Simulation summary

compound  symmetry  method  small-sphere absorption in water over the 400–700 nm range [μm²/μm³]  small-sphere absorption in water over the 700–1350 nm range [μm²/μm³]
La₂Zn₆Ga₃  P6̄2m  DFT (r2SCAN)  13  5.2
LiNiCo2F8  Cmmm  r2SCAN+U  1.9  0.42
Ca₂SnSbO₆  P2₁/m  DFT (r2SCAN)  9.0  12
Sc₂RhPt₅  Pbam  DFT (r2SCAN)  7.9  5.4
Co₃Be₂Ge  P3̄m1  DFT (r2SCAN)  17  6.2
NaTl₂Rh₃O₈  R3m  DFT (r2SCAN)  9.0  11
Mn₂FeNiN  P4/mmm  DFT (r2SCAN)  13  6.5
Hf₆Sn₂P  P6̄2m  DFT (r2SCAN)  16  4.1
RhPtZn3Sn2  P63/mmc  DFT (r2SCAN)  18  6.6
La2AuO2  I4/mmm  DFT (r2SCAN)  6.0  21
ScGeSe  P4/nmm  DFT (r2SCAN)  15  5.4
SrAuGe₃  I4mm  DFT (r2SCAN)  12  4.1